| Crystal | Space group | Functional | Result |
|---|---|---|---|
| YCuAuGe2 | I-4m2, #119 | r2SCAN | average Bader charge of Y 1.73 e; average Bader charge of Cu 0.01 e; average Bader charge of Au -0.88 e; average Bader charge of Ge -0.43 e |
| Na2MnSn2S6 | C2/m | HSE06 | computed lowest direct bandgap 1.88 eV; bandgap calculated with spin–orbit coupling (SOC) 1.81 eV |
| Mg6GaO8 | Fm-3m | r2SCAN | log-log slope of magnetic moment versus volume 0.17; bulk modulus B 147 GPa |
| TiNiPd3 | C2/m, #12 | r2SCAN | density of states at the Fermi level 0.54 per eV per atom |